Calculated properties

formula & symmetry & functional & bulk modulus B$_0$ [GPa] \\
\hline
cubic LiCo$_2$Ge & No. 225 & DFT-r2SCAN & 173 \\